When MgZn₃STe₃ in R3m is calculated with DFT (LDA), the directionally averaged hole effective mass (harmonic mean) is 0.261 m_e.
We ran BEEF-vdW on Sn₂PtSe₆ in P-3m1 (with the lattice vectors of Sn₂PtS₆) and found that its incompressibility is 41 GPa.